{"compound": "NbMgB₄", "space_group": "P6/mmm", "method": "DFT (r2SCAN)", "formation energy [eV per atom]": -0.51}
{"compound": "K₃ICl₄", "space_group": "P3̄m1", "method": "DFT (r2SCAN)", "formation energy [eV per atom]": -1.72}
{"compound": "LiLu2S3", "space_group": "Immm", "method": "DFT (r2SCAN)", "formation energy [eV per atom]": -2.10}
{"compound": "AlTeBr3Cl4", "space_group": "R3m", "method": "r2SCAN+D4", "formation energy [eV per atom]": -1.08}
{"compound": "chalcopyrite-type zinc silicon phosphide", "method": "hybrid DFT (HSE06)", "formation energy [eV per atom]": -0.39, "observed": "formation enthalpy -123.9 kJ/mol"}
{"compound": "BaPt", "space_group": "P63/mmc", "method": "DFT (r2SCAN)", "formation energy [eV per atom]": -0.89}
{"compound": "Ba₂Na₂TeF₄", "space_group": "Cmmm", "method": "DFT (r2SCAN)", "formation energy [eV per atom]": -3.14}
{"compound": "Li2Si2O5", "space_group": "Ccc2", "method": "DFT (r2SCAN)", "formation energy [eV per atom]": -2.83, "observed": "formation enthalpy -602.5 kcal/mol, or -2.903 eV/atom (298 K, crystalline, from the elements)"}
{"compound": "Si3H6S", "space_group": "P1", "method": "r2SCAN+rVV10", "formation energy [eV per atom]": -0.07}
{"compound": "TiCuS₂", "space_group": "Pm", "method": "r2SCAN+rVV10", "formation energy [eV per atom]": -1.09}
{"compound": "GaFe₂Lu₂", "space_group": "Immm", "method": "DFT (r2SCAN)", "formation energy [eV per atom]": -0.18}
{"compound": "PtCaH₂", "space_group": "P4/mmm", "method": "DFT (r2SCAN)", "formation energy [eV per atom]": -0.70}
{"compound": "Sc2PBr2", "space_group": "P-3m1", "method": "r2SCAN+rVV10", "formation energy [eV per atom]": -1.88}
{"compound": "Ca₄N", "space_group": "P3̄m1", "method": "BEEF-vdW", "formation energy [eV per atom]": -0.42}
{"compound": "TaKTe₂", "space_group": "P6₃/mmc", "method": "DFT (r2SCAN)", "formation energy [eV per atom]": -0.65}
{"compound": "Ba₄Sb₂O", "space_group": "I4mm", "method": "r2SCAN+rVV10", "formation energy [eV per atom]": -1.81}
{"compound": "CdCu", "space_group": "Pm3̄m", "method": "DFT (r2SCAN)", "formation energy [eV per atom]": 0.05}
{"compound": "In₃AsSe₃", "space_group": "Pmm2", "method": "r2SCAN+rVV10", "formation energy [eV per atom]": -0.56}
{"compound": "CuLiH₂", "space_group": "R3̄m", "method": "DFT (r2SCAN)", "formation energy [eV per atom]": -0.13}
{"compound": "Ag₃Sb₂Br₉", "space_group": "P3", "method": "DFT (r2SCAN)", "formation energy [eV per atom]": -0.56}
{"compound": "cesium oxotetrafluorovanadate(V)", "space_group": "P2₁/c", "method": "r2SCAN+rVV10", "formation energy [eV per atom]": -3.11}
{"compound": "LiCaLaSe3", "space_group": "Cmcm", "method": "r2SCAN+rVV10", "formation energy [eV per atom]": -2.07}
{"compound": "L21 InAu₂Sc", "method": "DFT (r2SCAN)", "formation energy [eV per atom]": -0.69}
{"compound": "Zr₂NSe", "space_group": "P6₃/mmc", "method": "DFT (r2SCAN)", "formation energy [eV per atom]": -1.65}
{"compound": "Pb2MgReO6", "space_group": "Fm-3m", "method": "DFT (r2SCAN)", "formation energy [eV per atom]": -1.80}
{"compound": "MgPd4Al2Si", "space_group": "P4/mmm", "method": "DFT (r2SCAN)", "formation energy [eV per atom]": -0.74}
{"compound": "SnKAs", "space_group": "P6₃mc", "method": "DFT (r2SCAN)", "formation energy [eV per atom]": -0.50}
{"compound": "half-Heusler RuTaSb", "method": "DFT (r2SCAN)", "formation energy [eV per atom]": -0.47}
{"compound": "KLiWO4", "space_group": "Cc", "method": "DFT (r2SCAN)", "formation energy [eV per atom]": -2.40}
{"compound": "InScRb₂F₆", "space_group": "Fm3̄m", "method": "r2SCAN+rVV10", "formation energy [eV per atom]": -3.28}
{"compound": "strontium metaniobate", "space_group": "P2₁", "method": "DFT (r2SCAN)", "formation energy [eV per atom]": -3.09}
{"compound": "YNi3B2", "space_group": "P6/mmm", "method": "r2SCAN+rVV10", "formation energy [eV per atom]": -0.47}